LiAlSi2O6 (space group C2/c), (001) surface, 4.9 Å film by DFT-HSE06 → electron affinity χ 2.8 eV
ScPdAu4 (space group C2/m) by DFT-PBEsol → E_form -0.5 eV/atom
Ti4C3S (space group P6_3/mmc), F dopant on a C site (site 2 of 2), 16.7% F by DFT-HSE06 → density of states N(E) averaged over approximately EF ± 0.4 eV 0.318 states/eV per atom
LaPd2Al4Si (space group P4/nmm), Sn dopant on a Si site, 1 in 4 by DFT-HSE06 → substitutional energy 0.4 eV